{"compound": "(001)-oriented SrTiO3/SrZrO3 perovskite superlattice", "system": "repeating sequence of 2 then 2 cation planes, unstressed cell", "method": "LDA", "remark": "not checked against measurements", "formation energy relative to 0.5 perovskite SrTiO3 + 0.5 perovskite SrZrO3 [meV per formula unit]": 71.2}